{"compound": "melt-quenched amorphous LaHfNbOx (La:Hf:Nb = 50:28:22)", "method": "r2SCAN+rVV10", "remark": "a learned potential made the glass", "Cahill-Pohl minimum thermal conductivity at 300 K [W/mK]": 0.77, "high-T Cahill-Watson-Pohl minimum thermal conductivity [W/mK]": 0.83, "speed of sound (longitudinal) [km/s]": 4.48, "shear wave velocity [km/s]": 2.25}
{"compound": "a-NiTi (atomic ratio Ni:Ti = 50:50)", "method": "r²SCAN", "remark": "a learned potential made the glass; this method failed its lab check", "thermal conductivity κ at 600 K [W/mK]": 8.08}
{"compound": "melt-quenched amorphous Ge–Sb–Se–S (12 at.% Ge, 26 at.% Sb, 13 at.% Se and 49 at.% S)", "method": "r2SCAN+rVV10", "remark": "a learned potential made the glass", "specific heat capacity in the harmonic approximation at 500 K [kJ/(kg K)]": 0.364, "specific heat capacity in the harmonic approximation at 600 K [kJ/(kg K)]": 0.368}
{"compound": "melt-quenched amorphous Hf-Zr-Al-Ba-O-N (cation ratio Hf:Zr:Al:Ba = 53:26:13:8, N/(N+O) = 0.28)", "method": "r²SCAN", "remark": "a learned potential made the glass", "low-frequency dielectric constant": 19.949}
{"compound": "melt-quenched amorphous HfTiTaMgOx (Hf:Ti:Ta:Mg = 74:12:8:6)", "method": "r2SCAN+rVV10", "remark": "a learned potential made the glass", "mass density [g/cm³]": 8.490, "tensile modulus [GPa]": 136.378, "average cation coordination number": 6.215, "average bond length [Å]": 2.075, "energy of formation ΔEf [eV/atom]": -3.573}
{"compound": "melt-quenched amorphous Ge–As–Se (24 at.% Ge, 39 at.% As and 37 at.% Se)", "method": "r2SCAN+rVV10", "remark": "a learned potential made the glass; this method failed its lab check; its conductivities tend to be low", "Allen-Feldman thermal conductivity at 100 K [W/mK]": 0.149, "Allen-Feldman thermal conductivity at 150 K [W/mK]": 0.160, "Allen-Feldman thermal conductivity at 200 K [W/mK]": 0.164, "Allen-Feldman thermal conductivity at 250 K [W/mK]": 0.166, "Allen-Feldman thermal conductivity at 400 K [W/mK]": 0.169, "Allen-Feldman thermal conductivity at 500 K [W/mK]": 0.170}
{"compound": "melt-quenched amorphous Ge–Si–Te–S (31 at.% Ge, 9 at.% Si, 43 at.% Te and 17 at.% S)", "method": "r2SCAN+rVV10", "remark": "a learned potential made the glass; this method failed its lab check; its conductivities tend to be low", "kAF (T = 300 K) [W/mK]": 0.139, "thermal diffusivity at 300 K [mm²/s]": 0.112}
{"compound": "amorphous Sb16Te49S35", "method": "r2SCAN+rVV10", "remark": "a learned potential made the glass", "mass density [g/cm³]": 4.903, "tensile modulus [GPa]": 19.824, "CN_avg": 2.343, "average bond length [Å]": 2.624, "energy of formation ΔEf [eV/atom]": 0.005}
{"compound": "melt-quenched amorphous BiSiNbOx (Bi:Si:Nb = 69:16:15)", "method": "r2SCAN with HSE06's shift", "remark": "a learned potential made the glass", "calculated Tauc optical gap [eV]": 3.507, "refractive index at a wavelength of 633 nm": 2.240}
{"compound": "melt-quenched amorphous Si–O–H (71 at.% Si, 10 at.% O and 19 at.% H, 2.207 g/cc)", "method": "r2SCAN+rVV10", "remark": "a learned potential made the glass", "tensile modulus [GPa]": 93.248, "CN_avg": 3.752, "average bond length [Å]": 2.248, "energy of formation ΔEf [eV/atom]": -0.213, "P [GPa]": 1.642}
{"compound": "melt-quenched amorphous AlHfOx (Al:Hf = 58:42)", "method": "r2SCAN+rVV10", "remark": "a learned potential made the glass", "specific heat capacity in the harmonic approximation at 100 K [kJ/(kg K)]": 0.138, "specific heat capacity in the harmonic approximation at 150 K [kJ/(kg K)]": 0.223, "specific heat capacity in the harmonic approximation at 200 K [kJ/(kg K)]": 0.296, "specific heat capacity in the harmonic approximation at 250 K [kJ/(kg K)]": 0.354, "specific heat capacity in the harmonic approximation at 300 K [kJ/(kg K)]": 0.399, "specific heat capacity in the harmonic approximation at 400 K [kJ/(kg K)]": 0.458}
{"compound": "melt-quenched amorphous SiSrOx (Si:Sr = 60:40)", "method": "r2SCAN+rVV10", "remark": "a learned potential made the glass; this method failed its lab check; its conductivities tend to be low", "Allen-Feldman thermal conductivity at 100 K [W/mK]": 0.371, "Allen-Feldman thermal conductivity at 150 K [W/mK]": 0.469, "Allen-Feldman thermal conductivity at 200 K [W/mK]": 0.533, "Allen-Feldman thermal conductivity at 250 K [W/mK]": 0.578, "Allen-Feldman thermal conductivity at 400 K [W/mK]": 0.660, "Allen-Feldman thermal conductivity at 500 K [W/mK]": 0.690}
{"compound": "melt-quenched amorphous YO (atomic ratio Y:O = 40:60)", "system": "interstitial Al (Al_i), averaged over sites", "method": "HSE", "remark": "this method missed its lab check; a learned potential made the glass; only 1 of 5 sites gave a value", "vertical trap level above the valence band edge for q = +2 → +1 [eV]": 4.71, "energy separation from the vertical +2 → +1 level up to the conduction band edge [eV]": 0.44}
{"compound": "melt-quenched amorphous TaO (atomic ratio Ta:O = 28.6:71.4)", "system": "Sb substituting for Ta (SbTa), averaged over sites", "method": "HSE", "remark": "this method missed its lab check; a learned potential made the glass", "vertical trap level above the valence band edge for q = +1 → 0 [eV]": 2.40, "energy separation from the vertical +1 → 0 level up to the conduction band edge [eV]": 2.50, "vertical trap level above the valence band edge for q = -1 → 0 [eV]": 1.72, "energy separation from the vertical -1 → 0 level up to the conduction band edge [eV]": 3.16, "vertical trap level above the valence band edge for q = -1 → -2 [eV]": 4.04, "energy separation from the vertical -1 → -2 level up to the conduction band edge [eV]": 0.85}
{"compound": "melt-quenched amorphous AlGeSiOx (Al:Ge:Si = 74:14:12)", "method": "r2SCAN with HSE06's shift", "remark": "a learned potential made the glass", "calculated Tauc optical gap [eV]": 4.952, "refractive index at a wavelength of 633 nm": 1.684}
{"compound": "melt-quenched amorphous GaO (atomic ratio Ga:O = 40:60)", "system": "interstitial Ag (Ag_i), mean value across sites, Fermi level pinned to the valence band edge, Ag reservoir: fcc metal", "method": "r²SCAN", "remark": "the same calculation in HSE06 failed its lab check; a learned potential made the glass; only 3 of 6 sites gave a value", "formation energy of the -1 charge state [eV]": 5.93}